Computed values

crystal & space group & system & method & remark & result \\
\hline
monoclinic hafnia & P2$_{1}$/c, #14 & (N$_{O}$ + Ta$_{Hf}$) complex, 3-fold Hf-coordinated O site, mean distance 2.08 Å, total magnetic moment 1 μB for q = +3 and 0 μB for q = +2, metastable configuration for q = +2 & DD-r²SCAN & one charge is never the lowest (negative U); the pair isn't bound at some charges; such values missed their lab check & emission width at 0 K (electron capture at charge +3) 0.55 eV \\
GaAs (gallium arsenide) & - & point defect Nb$_{Ga}$, spin magnetic moments of 1 and 2 μB in charge states +1 and 0, respectively & HSE06 hybrid DFT & such values missed their lab check & emission width at 0 K (electron capture at charge +1) 0.12 eV; emission width at 0 K (hole capture at charge 0) 0.11 eV \\
AlN (aluminum nitride) & - & (Ga$_{Al}$ + Va$_{Al}$) complex, total magnetic moment 1 μB for q = -2 and 0 μB for q = -3, metastable configuration at q = -2 & HSE06 hybrid DFT & such values missed their lab check & emission width at 0 K (electron capture at charge -2) 0.52 eV; emission width at 0 K (hole capture at charge -3) 0.44 eV \\
quartz (silica) & P3$_{2}$21, #154 & (Mg$_{Si}$ + Va$_{O}$) complex, spin magnetic moments of 1 and 0 μB in charge states +1 and 0, respectively & DD-r²SCAN & such values missed their lab check & emission width at 0 K (electron capture at charge +1) 0.73 eV; emission width at 0 K (hole capture at charge 0) 0.67 eV \\